Calculated properties

According to r2SCAN, tetragonal LiGeBO₄ (space group I4̄, No. 82) has a calculated density of 3.67 g/cm3, an E_compound − E_competing phases of -16 meV per atom and an E_coh of 5.55 eV atom⁻¹.
At the PBE level, tetragonal MgHf₂Pd₂ (space group P4/mbm, No. 127) shows a calculated density of 10.22 g/cm3, an E_compound − E_competing phases of 44 meV per atom, an E_coh of 4.90 eV atom⁻¹ and an electronic DOS g(EF) of 0.66 per eV per atom.
According to r2SCAN, orthorhombic Ag₅Mg₂F₇ (space group Cmmm, No. 65) has an average volume per atom of 14 Å³ per atom.
According to r2SCAN, tetragonal Be₄(BO₄)(PO₄) (space group I4̄, No. 82) has a ΔEf of -2.7 eV atom⁻¹.
At the r2SCAN level, orthorhombic VW₂AlB₄ (space group Pmmm, No. 47) (non-spin-polarized) shows a ΔEf of -0.5 eV atom⁻¹.
At the PBE level, monoclinic ZnMn₂F₆ (space group C2/m, No. 12) shows a calculated minimum direct band gap of 1.53 eV.
At the r2SCANh level, Ra2ZrTiO6 (space group Pmm2) shows a net magnetic moment μ of 0.0 Bohr magnetons per atom.
According to r2SCAN, rhombohedral Bi₂Ni₃Mn₂O₁₂ (space group R3̄, No. 148) has a ΔEf of -1.3 eV atom⁻¹.
According to PBE, tetragonal ZrV₂N₂ (space group P4̄2₁m, No. 113) has a ΔEf of -1.2 eV atom⁻¹.
At the G0W0@r2SCAN level, CsLiWS4 (space group I-4) (start: r²SCAN) shows a G0W0-corrected r2SCAN minimum direct band gap of 3.73 eV and an energy of the minimum direct gap above Eg in r²SCAN-based G₀W₀ of 0.12 eV.
According to r2SCAN+U, tetragonal PbMn₃O₄ (space group I4̄2m, No. 121) has a ΔEf of -1.7 eV atom⁻¹.
At the HSEsol level, cubic Sr₃SbCl₃ (space group Pm3̄m, No. 221) shows a net magnetic moment μ of 0.0 Bohr magnetons per atom.